Computed values

Calculations on holes in Ca2HfO4 (space group Pbam) with r2SCAN + spin-orbit coupling yield a Seebeck coefficient at 900 K (doping 1e+18 per cm³) of 812 μV/K, a Seebeck coefficient at 900 K (doping 1e+19 per cm³) of 613 μV/K, a Seebeck coefficient at 900 K (doping 1e+20 per cm³) of 415 μV/K and a Seebeck coefficient at 900 K (doping 1e+21 per cm³) of 222 μV/K. Calculations on electrons as charge carriers in ScInS2 (space group R-3m) with HSE06 + spin-orbit coupling yield a Seebeck coefficient at 900 K (doping 1e+18 per cm³) of -350 μV/K, a Seebeck coefficient at 900 K (doping 1e+19 per cm³) of -486 μV/K, a Seebeck coefficient at 900 K (doping 1e+20 per cm³) of -297 μV/K and a Seebeck coefficient at 900 K (doping 1e+21 per cm³) of -124 μV/K. With HSE06 + spin-orbit coupling, we obtain for hole-type charge carriers in Ba2MgS3 (space group Pnma) a Seebeck coefficient at 900 K (doping 1e+18 per cm³) of 718 μV/K, a Seebeck coefficient at 900 K (doping 1e+19 per cm³) of 519 μV/K, a Seebeck coefficient at 900 K (doping 1e+20 per cm³) of 324 μV/K and a Seebeck coefficient at 900 K (doping 1e+21 per cm³) of 148 μV/K. Calculations on electrons as charge carriers in chalcopyrite BeGeP2 with HSE06 + spin-orbit coupling yield a Seebeck coefficient at 900 K (doping 1e+18 per cm³) of -631 μV/K, a Seebeck coefficient at 900 K (doping 1e+19 per cm³) of -434 μV/K, a Seebeck coefficient at 900 K (doping 1e+20 per cm³) of -249 μV/K and a Seebeck coefficient at 900 K (doping 1e+21 per cm³) of -114 μV/K. With HSE06 + spin-orbit coupling, we obtain for holes in CuMgInTe3 (space group Cm) a Seebeck coefficient at 900 K (doping 1e+18 per cm³) of 632 μV/K, a Seebeck coefficient at 900 K (doping 1e+19 per cm³) of 436 μV/K, a Seebeck coefficient at 900 K (doping 1e+20 per cm³) of 249 μV/K and a Seebeck coefficient at 900 K (doping 1e+21 per cm³) of 94 μV/K. With HSE06 + spin-orbit coupling, we obtain for hole-type charge carriers in SrHfO3 (strontium hafnium oxide) (space group Imma) a Seebeck coefficient at 900 K (doping 1e+18 per cm³) of 875 μV/K, a Seebeck coefficient at 900 K (doping 1e+19 per cm³) of 677 μV/K, a Seebeck coefficient at 900 K (doping 1e+20 per cm³) of 479 μV/K and a Seebeck coefficient at 900 K (doping 1e+21 per cm³) of 284 μV/K. With r2SCAN + spin-orbit coupling, we obtain for electrons as charge carriers in ordered Cd0.8Zn0.2Se (space group R3m) a Seebeck coefficient at 900 K (doping 1e+18 per cm³) of -356 μV/K, a Seebeck coefficient at 900 K (doping 1e+19 per cm³) of -175 μV/K and a Seebeck coefficient at 900 K (doping 1e+20 per cm³) of -58 μV/K. Calculations on electrons as charge carriers in Ag2TiO3 (silver metatitanate) (space group C2/c) with HSE06 + spin-orbit coupling yield a Seebeck coefficient at 900 K (doping 1e+18 per cm³) of -671 μV/K, a Seebeck coefficient at 900 K (doping 1e+19 per cm³) of -473 μV/K, a Seebeck coefficient at 900 K (doping 1e+20 per cm³) of -278 μV/K and a Seebeck coefficient at 900 K (doping 1e+21 per cm³) of -98 μV/K. With r2SCAN + spin-orbit coupling, we obtain for electrons as charge carriers in Ag2PdF6 (space group P4_2/mnm) (remark: The undoped crystal's own electrons and holes change the coefficient by 10 μV/K or more up to 10¹⁹ per cm³ at 900 K, and the second set's often at heavier doping and lower temperature too. Those values hang on the gap, and on giving electrons and holes the same relaxation time. r2SCAN usually makes a gap too narrow. HSE06 gives these bands a gap of 1.92 eV) a Seebeck coefficient at 900 K (doping 1e+18 per cm³) of -473 μV/K, a Seebeck coefficient at 900 K (doping 1e+19 per cm³) of -512 μV/K, a Seebeck coefficient at 900 K (doping 1e+20 per cm³) of -350 μV/K and a Seebeck coefficient at 900 K (doping 1e+21 per cm³) of -159 μV/K. Calculations on electrons in La4N2S3 (space group Pnnm) with HSE06 + spin-orbit coupling yield a Seebeck coefficient at 900 K (doping 1e+18 per cm³) of -646 μV/K, a Seebeck coefficient at 900 K (doping 1e+19 per cm³) of -448 μV/K, a Seebeck coefficient at 900 K (doping 1e+20 per cm³) of -254 μV/K and a Seebeck coefficient at 900 K (doping 1e+21 per cm³) of -80 μV/K. Calculations on hole-type charge carriers in HfGa2 (space group I4_1/amd) with r2SCAN + spin-orbit coupling (remark: The undoped crystal's own electrons and holes change the coefficient by 10 μV/K or more up to 10²¹ per cm³ at 300 K, up to 10²¹ at 600 K and up to 10²¹ at 900 K, and the second set's often at heavier doping and lower temperature too. Those values hang on the overlap, and on giving electrons and holes the same relaxation time. HSE06 gives these bands no gap) yield a Seebeck coefficient at 900 K (doping 1e+18 per cm³) of 12 μV/K, a Seebeck coefficient at 900 K (doping 1e+19 per cm³) of 12 μV/K, a Seebeck coefficient at 900 K (doping 1e+20 per cm³) of 12 μV/K and a Seebeck coefficient at 900 K (doping 1e+21 per cm³) of 10 μV/K. With HSE06 + spin-orbit coupling, we obtain for electrons as charge carriers in monoclinic Nb12WO33 a Seebeck coefficient at 900 K (doping 1e+18 per cm³) of -646 μV/K, a Seebeck coefficient at 900 K (doping 1e+19 per cm³) of -448 μV/K, a Seebeck coefficient at 900 K (doping 1e+20 per cm³) of -254 μV/K and a Seebeck coefficient at 900 K (doping 1e+21 per cm³) of -104 μV/K. With HSE06 + spin-orbit coupling, we obtain for hole-type charge carriers in AgAuCl4 (silver tetrachloroaurate) (space group C2/c) a Seebeck coefficient at 900 K (doping 1e+18 per cm³) of 785 μV/K, a Seebeck coefficient at 900 K (doping 1e+19 per cm³) of 587 μV/K, a Seebeck coefficient at 900 K (doping 1e+20 per cm³) of 390 μV/K and a Seebeck coefficient at 900 K (doping 1e+21 per cm³) of 200 μV/K. With HSE06 + spin-orbit coupling, we obtain for electrons as charge carriers in YCuS2 (space group Pnma) a Seebeck coefficient at 900 K (doping 1e+18 per cm³) of -727 μV/K, a Seebeck coefficient at 900 K (doping 1e+19 per cm³) of -529 μV/K, a Seebeck coefficient at 900 K (doping 1e+20 per cm³) of -331 μV/K and a Seebeck coefficient at 900 K (doping 1e+21 per cm³) of -147 μV/K. Calculations on hole-type charge carriers in ScInSnF6 (space group P3m1) with r2SCAN + spin-orbit coupling (remark: The holes are so heavy that they may hop rather than move in bands, which the calculation assumes) yield a Seebeck coefficient at 900 K (doping 1e+18 per cm³) of 810 μV/K, a Seebeck coefficient at 900 K (doping 1e+19 per cm³) of 611 μV/K, a Seebeck coefficient at 900 K (doping 1e+20 per cm³) of 412 μV/K and a Seebeck coefficient at 900 K (doping 1e+21 per cm³) of 210 μV/K. Calculations on hole-type charge carriers in NaLiSe (space group Pnma) with r2SCAN + spin-orbit coupling yield a Seebeck coefficient at 900 K (doping 1e+18 per cm³) of 733 μV/K, a Seebeck coefficient at 900 K (doping 1e+19 per cm³) of 535 μV/K, a Seebeck coefficient at 900 K (doping 1e+20 per cm³) of 340 μV/K and a Seebeck coefficient at 900 K (doping 1e+21 per cm³) of 162 μV/K.